DFT results

At the DFT-PBE level, TaIr [#221] shows a volumetric mass density of 18.71 g/cm3, an energy relative to competing phases of 320 meV atom⁻¹, a cohesive energy (E_coh) of 8.01 eV/atom and a density of states at the Fermi energy of 1.26 per eV per atom.
According to DFT-r2SCAN, Tl2RaO4 [#227] has a volumetric mass density of 9.14 g/cm3, an energy relative to competing phases of 57 meV atom⁻¹ and a cohesive energy (E_coh) of 3.74 eV/atom.